First-principles data

Calculations on the initial uptake of bis(ethylcyclopentadienyl)ruthenium after the inhibitor acetic acid (100 Pa; a layer with a one-molecule gap in each cell wherever it stays, which leaves SiOCH with none) on bare Cu(111) versus methylated amorphous SiO2 (a model of SiOCH), with 2.8 Si-CH3 and 1.4 OH per nm² (precursor at 10 Pa) with transition-state theory on optB88-vdW//r2SCAN+rVV10 (no better than guessing on published processes) (remark: r2SCAN+rVV10 missed its lab check on sticking probabilities; first steps on ideal surfaces, not a film's selectivity; one patch of a glass that a learned potential made; the slab may have a lower form; this approach missed its lab check on selectivity; uptake on Cu(111) is rough; uptake on SiOCH may be too high) yield a log10 uptake rate on Cu(111) minus log10 uptake rate on SiOCH at 250 °C of 1.1 and a log10 uptake rate on Cu(111) minus log10 uptake rate on SiOCH at 350 °C of 0.3.